First-principles data

Formula	Symmetry	Case	Method	Mass density [g/cm³]	Atomization energy per atom [eV/atom]	DOS at EF [per eV per atom]
monoclinic NiZr2Te4	C2/m	spin-unpolarized	DFT-r2SCAN	6.74	4.47	0.093